Ba2 Bi1 O6 Sb1 in #12
functional: r2SCAN+rVV10
calculated band gap E_g: 2.23 eV

Cs2TlVSe4 in I-42m, (100) surface, 4.2 Å film
functional: MACE-MPA-0 (machine-learned potential)
specific surface energy: 0.21 J/m2

Ba1 O6 Ru2 in #55
functional: SCAN+rVV10
mean density of states in a window of roughly ±0.4 eV centred on E_F: 0.646 states/eV per atom

perovskite YTiO3, Ru substituting for Ti, 1 in 8
functional: r2SCAN+D3(BJ)-ATM
cell spin magnetic moment: 6 Bohr magnetons
largest atomic spin magnetic moment: 0.692 Bohr magnetons